Simulation summary

Task: estimate the r²SCAN+U result for double perovskite Ca2CrTaO6 (at T = 300 K).
Answer: frequency ω at which the normalized cumulative κ_L reaches 50% 72 cm^-1 and frequency ω at which the normalized cumulative κ_L reaches 90% 210 cm^-1

Task: estimate the r²SCAN result for orthorhombic Cs2ThF6 (Immm) (at T = 300 K).
Answer: frequency ω at which the normalized cumulative κ_L reaches 50% 33 cm^-1 and frequency ω at which the normalized cumulative κ_L reaches 90% 229 cm^-1

Q: What does r²SCAN give for SrCaYRuO6 (Pc) (at 300 K)?
A: The frequency ω at which the normalized cumulative κ_L reaches 50% is 59 cm^-1 and the frequency ω at which the normalized cumulative κ_L reaches 90% is 169 cm^-1.

Q: What does r²SCAN+rVV10 give for Ca6Se5 (C2/m) (at 300 K)?
A: The frequency ω at which the normalized cumulative κ_L reaches 50% is 59 cm^-1 and the frequency ω at which the normalized cumulative κ_L reaches 90% is 121 cm^-1.

Task: estimate the r²SCAN+U result for trigonal SrMgNiF6 (P-31c) (at T = 300 K).
Answer: frequency ω at which the normalized cumulative κ_L reaches 50% 58 cm^-1 and frequency ω at which the normalized cumulative κ_L reaches 90% 141 cm^-1

Q: What does r²SCAN give for Sr2CaWO6 (P21/c) (at 600 K)?
A: The frequency ω at which the normalized cumulative κ_L reaches 50% is 54 cm^-1 and the frequency ω at which the normalized cumulative κ_L reaches 90% is 229 cm^-1.

Task: estimate the r²SCAN result for monoclinic V3Se4 (C2/m) (at T = 600 K).
Answer: frequency ω at which the normalized cumulative κ_L reaches 50% 67 cm^-1 and frequency ω at which the normalized cumulative κ_L reaches 90% 148 cm^-1

Q: What does r²SCAN+rVV10 give for SrYScTe4 (P2/m) (at 600 K)?
A: The frequency ω at which the normalized cumulative κ_L reaches 50% is 45 cm^-1 and the frequency ω at which the normalized cumulative κ_L reaches 90% is 106 cm^-1.